Ru at the Ga position (Ru_Ga) in GaN (charge 0, spin 1/2, about Cs symmetry, nucleus: Ru with 4 N at 2.00 to 2.04 Å, part of the defect and with the most spin) was studied in r2SCAN on HSE06 geometries (remark: transition-metal guests' couplings missed their lab check; the orbital term is left out, and may be large), where its ¹⁰¹Ru isotropic hyperfine constant equals 69.0 MHz and its dipolar hyperfine coupling T of ruthenium-101 (A∥ = a_iso + 2T) equals 21.9 MHz.